First-principles data

- Nb₅Ga [P2/m], +1.5% uniaxial strain along [100]: HSE06 hybrid DFT density of states within about 0.2 eV of the Fermi level 0.716 states/eV per atom
- CsCl-type PdIn, +2% biaxial strain in the (111) plane, other dimensions held: TM density of states within about 0.2 eV of the Fermi level 0.345 states/eV per atom, mean Fermi velocity 10.13 10⁵ m/s, energy relative to the unstrained cell 12.87 meV/atom, mean in-plane stress, positive in tension 5.824 GPa
- TiNbMg [Imm2]: r2SCAN meta-GGA density of states within about 0.2 eV of the Fermi level 0.612 states/eV per atom, mean Fermi velocity 3.750 10⁵ m/s, Drude plasma energy (mean over directions) 3.780 eV, resistivity times mean free path, ρλ (mean over directions) 14.71 10⁻¹⁶ Ω m²
- CaCuO2 [P4/mmm], +0.8% biaxial strain in the (110) plane: WC density of states within about 0.2 eV of the Fermi level 0.177 states/eV per atom, mean Fermi velocity 6.666 10⁵ m/s, energy relative to the unstrained cell 1.219 meV/atom, mean in-plane stress, positive in tension 2.078 GPa
- Ti3Pt [Pm-3n], at 4.5 GPa: DFT (PBEsol) density of states within about 0.2 eV of the Fermi level 1.181 states/eV per atom
- LaEuPo₂ [P4/mmm], +0.75% shear strain between [001] and [100]: HSE06 hybrid DFT density of states within about 0.2 eV of the Fermi level 0.335 states/eV per atom, spin polarisation near the Fermi level 2.93 %, largest spin moment on one atom 6.996 μB, energy relative to the unstrained cell 0.085 meV/atom, shear stress 0.098 GPa
- Mn₂Fe₂PdPt [P2/m], on the lattice of Mn2Fe2PdNi: vdW-DF-cx density of states within about 0.2 eV of the Fermi level 1.037 states/eV per atom, spin polarisation near the Fermi level 0.43 %, largest spin moment on one atom 3.133 μB
- L10 VPt, +2% biaxial strain in the (001) plane: LDA (VWN) density of states within about 0.2 eV of the Fermi level 0.837 states/eV per atom, mean Fermi velocity 3.867 10⁵ m/s